First-principles data

r²SCAN+D4 gives AsTeS2 (space group No. 1) a ρ of 3.68 g cm⁻³ and an energy relative to competing phases of 52 meV/atom.
r²SCAN+U predicts that gamma-Mg2SiO4 has an ε(0) of 7.5. As measured, Mg2SiO4 (forsterite, orthorhombic, Pnma) has a static permittivity of 6.2.
r²SCAN gives Ni4Pu (space group No. 12) a net spin moment of 0.73 μB/atom.
r²SCAN gives GaLa3Te2 (space group No. 12) (temperature: 300) a proportion of heat-carrying phonon scattering due to four-phonon interactions in an r2SCAN BTE calculation at room temperature of 12.3 % and a Λ50 at room temperature (phonon BTE, r2SCAN) of 41.3 nm.
r²SCAN predicts that the (001) Mo2PrSi2C surface (space group No. 123) has a work function φ of 2.75 eV.
r²SCAN gives the (101) surface of TmPd2Si (space group Pnma) a work function φ of 3.28 eV.
G0W0@r²SCAN (with r²SCAN's spin-orbit coupling added) predicts that SrSi2O5 (space group Cmce) has a calculated lowest direct energy gap at the G0W0 level including spin–orbit interaction of 7.66 eV and a calculated difference between the direct and fundamental band gaps (G0W0+SOC) of 0.00 eV.
perturbation theory (r²SCAN) predicts that Ga4HgAs4Se (space group No. 44) (temperature: 600, bands: hse06, carriers: electrons, doping: 19) has an ion-clamped dielectric constant passed to AMSET of 11.7.
r²SCAN gives ScCuBaTe3 (space group No. 63) a calculated E_gap of 0.48 eV.
r²SCAN+rVV10 gives YCu2Sb2 (space group P4/nmm) a mean atomic volume of 20.7 Å^3/atom.
r²SCAN, with independent particles predicts that Ni3Cu2Se8 (space group No. 12) has an extinction coefficient κ of the film at a wavelength of 193 nm of 1.19 and an index of refraction of the film at 193 nm of 1.94.
r²SCAN gives ordered Hf1.5Zr0.5N (space group No. 12) an electrical resistivity due to phonon scattering at room temperature in the direction of highest conductivity, calculated with r²SCAN of 52.86 μΩ·cm.
r²SCAN gives the (112) surface of Fe2Co4GaSi (space group P4/mmm) a γ_surf of 2.37 J/m².
r²SCAN+rVV10, with independent particles predicts that AgRh2Ba6 (space group No. 162) has an extinction coefficient κ of the film at a wavelength of 193 nm of 1.14, an index of refraction of the film at 193 nm of 0.99 and a thickness needed to block 193 nm light to OD 3 of 98 nm.
Boltzmann equation in the hybrid HSE06 predicts that Mg2BaSb2 (space group No. 164) has a wave-like tunneling fraction of κL at room temperature from the Boltzmann transport equation with HSE06 of 0.79 %, a HSE06 Boltzmann-transport lattice thermal conductivity anisotropy (highest/lowest direction) at room temperature of 1.10, a smallest eigenvalue of κ_lat (HSE06, phonon BTE, T = 300 K) of 5.70 W m-1 K-1, a mean frequency-normalised phonon linewidth at room temperature from HSE06 Boltzmann transport of 0.91 % and a directionally averaged HSE06 κL at room temperature of 6.08 W m-1 K-1.
r²SCAN+D4 predicts that Sc2C (space group P-3m1) has a maximum on-site magnetic moment of 0.10 μB, a μ0M of 0.00 T, an abs((N_↑ − N_↓)/(N_↑ + N_↓)) at EF of 0.00 % and a min(E_non-FM) − EFM of -26 meV per magnetic atom.
r²SCAN+rVV10 gives SnHgCu2Se3S (space group No. 8) a net spin moment of 0.00 μB/atom.
Meep, on r²SCAN gives MoNbSe4 (space group No. 187) a WGP ER (λ = 365 nm) of 24.0 dB and a transmittance of the wire-grid polariser at a wavelength of 365 nm of 68 %.
r²SCAN gives TiAl3-type Pt3V a ρ of 17.91 g cm⁻³, an energy relative to competing phases of 5 meV/atom, an E_coh of 5.92 eV atom⁻¹ and a total DOS at the Fermi energy of 0.72 per eV per atom.
Boltzmann equation in the hybrid HSE06, with Mg's mass set to 112 predicts that Ga2Mg2Te5 (space group No. 5) (temperature: 300, grain: 50, mass of: Mg, mass: 112.0) has a κC/(κP + κC) at room temperature (phonon BTE, HSE06, mass substitution on one element) of 1.83 %, a four-phonon scattering fraction for heat-carrying phonons at room temperature (BTE, HSE06, one element's mass changed) of 9.9 %, a median mean free path for heat conduction at room temperature from the phonon Boltzmann equation with HSE06 and a modified mass for one element of 94.6 nm, an a-axis lattice thermal conductivity at room temperature (BTE, HSE06, atomic mass of one element modified) of 3.60 W m-1 K-1, a b-axis lattice thermal conductivity κ_lat at room temperature with mass substitution on one element (HSE06, phonon BTE) of 2.77 W m-1 K-1 and a lattice thermal conductivity along the c axis at room temperature (BTE, HSE06) with the atomic mass of one element altered of 2.66 W m-1 K-1.
r²SCAN+DMFT at 600 K with a fixed double counting, paramagnetic, with an assumed rate for phonons predicts that Pt3Fe5 (space group No. 123) (double counting: fixed, bands: r2scan, kelvin: 600) has an electrical resistivity at 600 K from dynamical mean-field theory of 80 μΩ·cm and a Seebeck coefficient S at T = 600 K from dynamical mean-field theory of -7.2 μV/K.
r²SCAN gives Ca2PtZn (space group Amm2) a net spin moment of 0.00 μB/atom.
r²SCAN+rVV10 gives Hf9Mo4B (space group P63/mmc) an ωp,a of 1.71 eV, a plasma frequency ωp along b of 1.71 eV, a c-axis plasma frequency of 2.34 eV and a ħω_p (largest principal component) of 2.34 eV.
Boltzmann equation in r²SCAN+U predicts that MnZnMg30O32 (space group No. 123) (remark: without scattering by spins) has a κL,max/κL,min at room temperature from the r²SCAN+U phonon BTE of 1.05, a smallest principal value of the r2SCAN+U lattice thermal conductivity tensor at room temperature of 26.7 W m-1 K-1 and an orientation-averaged phonon thermal conductivity at room temperature from r²SCAN+U Boltzmann transport calculations of 27.59 W m-1 K-1.
r²SCAN predicts that Fe2Ti4As3 (space group No. 38) has a ρ of 6.65 g cm⁻³, an energy relative to competing phases of 47 meV/atom, an E_coh of 4.83 eV atom⁻¹ and a total DOS at the Fermi energy of 0.43 per eV per atom.
Meep, on r²SCAN with the gap of HSE06 predicts that MgRuO4 (space group P2/c) has a polarization contrast ratio of the wire grid at a wavelength of 365 nm of 15.1 dB and a TM transmittance of the wire grid at 365 nm of 71 %.
HSE06, with r²SCAN's spin-orbit correction predicts that Mo2ScKO8 (space group No. 164) has a calculated photodiode band gap of 5.17 eV.
r²SCAN+rVV10 predicts that the (100) SbTeS3 surface (space group No. 11) (remark: perhaps lowered by a distortion) has a γ_surf of 0.12 J/m².
r²SCAN predicts that Bi2La4O (space group No. 139) has a mean atomic volume of 30.2 Å^3/atom.
linear response in r²SCAN predicts that CrSi2-type Sn2Hf has an EPC constant λ of 0.36.
r²SCAN predicts that L10 FeNi (space group P4/mmm) has a ρ of 8.52 g cm⁻³, an energy relative to competing phases of -8 meV/atom, an E_coh of 4.76 eV atom⁻¹ and a total DOS at the Fermi energy of 0.61 per eV per atom. In the lab, FeNi (tetrataenite, P4/mmm) shows a density of 8.28 g/cm³.
r²SCAN, from the optical spectrum gives PdHf2 (space group No. 139) (wavelength: 633, thickness: 10) an intraband plasma energy ħω_p of 4.80 eV.